DFT results

1. Be₄Si₃GeP₂Sb₂As₄ (space group P1): r2SCAN energy of mixing from Be2Ge2PSbAs2 and Be2Si2PSbAs2 in the P1 structure -1.664 meV/atom
2. Be₄SiGe₃P₂Sb₂As₄ (space group P1): PBEsol energy of mixing from Be2Ge2PSbAs2 and Be2Si2PSbAs2 in the P1 structure 0.117 meV/atom